Simulation summary

Calculations on Al7P4As2Sb [R3m] with r2SCAN yield a ΔE_f of -0.6 eV atom⁻¹. Calculations on IrLiTe2 [P-3m1] with PBEsol yield an average volume per atom of 21 Å³/atom. Calculations on 1T-TaSe2 (under uniaxial strain of +2% in the [1-100] direction) with HSE06+D3(BJ) (remark: without LO-TO splitting) yield a highest Γ-point phonon frequency of 285 cm^-1. Calculations on SnInZr2 [P4/mmm] with r2SCAN+SOC yield a calculated bandgap energy of 0.0 eV. Calculations on Ti2ZnPb [P4/mmm] with HSE06 yield a lowest Γ-point phonon frequency excluding acoustic modes (imaginary reported as negative) of 125.8 cm^-1. With HSE06, we obtain for RhMnCaP2 [I-4m2] (under uniaxial strain of +1% in the [100] direction) a near-Fermi-level density of states (DOS, window half-width ≈ 0.2 eV) of 0.259 states/eV per atom, a strain-induced change in total energy of 1.271 meV/atom and a longitudinal stress in uniaxial tension (+) or compression (−) of 2.649 GPa. With HSE06, we obtain for Ag2La2O5 [C2/m] (P = 8 GPa) a calculated bandgap energy of 0.0 eV. Calculations on TiRb2Cl4Br2 [I4/mmm] with GAM yield a calculated bandgap energy of 1.6 eV. Calculations on RuFeSi8 [Cmmm] with SevenNet-0 (machine-learned potential) yield an average volume per atom of 15 Å³/atom. Calculations on AlLu3N [Pm-3m] with r2SCAN yield a ν_VRH of 0.195, a polycrystalline P-wave velocity of 4.773 km/s, an aggregate shear-wave velocity V_S of 2.939 km/s and a Debye temperature from elastic wave velocities of 357.3 K. Calculations on Ga2FeSi [P63/mmc] with PBEsol+SOC yield a near-Fermi-level density of states (DOS, window half-width ≈ 0.2 eV) of 0.406 states/eV per atom. Calculations on NbGaO4 [I-4] (uniaxial [110] strain of +2%, laterally clamped) with PBEsol yield a mean nearest-neighbour (NN) spacing of 1.837 Å, a distance from oxygen to the closest atom in its first coordination shell of 1.836 Å and a maximum first-shell O–neighbour separation r_max of 1.840 Å. Calculations on GaAlTe2 [P-6m2] with HSE06+D3 yield a lowest Γ-point phonon frequency excluding acoustic modes (imaginary reported as negative) of 13.31 cm^-1. With r2SCAN, we obtain for WMoNaK3O8 [P3m1] a crystal density of 3.819 g/cm^3, a mean nearest-neighbour (NN) spacing of 2.003 Å, a lattice constant a of 6.006 Å, a c-axis length of 7.627 Å, a mean nearest-neighbour (NN) distance of molybdenum for a coordination number of 4 of 1.769 Å and a mean nearest-neighbour (NN) distance of tungsten for a coordination number of 4 of 1.779 Å. Calculations on L21 AlFe2Nb (under biaxial strain of +1% in the (110) plane) with PBEsol (remark: doubtful: the gap is so narrow that the bands may be crossed or inverted) yield a calculated bandgap energy of 0.0 eV. With r2SCAN+SOC, we obtain for CaSrTe6 [P-4] an effective mass of electrons of 0.35 m_0.